We ran GGA-PBEsol on ZnGa2SnO6 [R3] (+1% uniaxial strain along [11-20]) and found that its volume is 10.6 Å^3/atom.

When Nb8Re [I4/mmm] is calculated with LDA, the volume is 17.0 Å^3/atom.

When Ba2PbBi2 [Cmc21] is calculated with GGA-PBEsol, the volume is 39.4 Å^3/atom.

When In4Al3NAs6 [R3m] (+4.5% biaxial strain in the (0001) plane) is calculated with GAM, the volume is 27.6 Å^3/atom.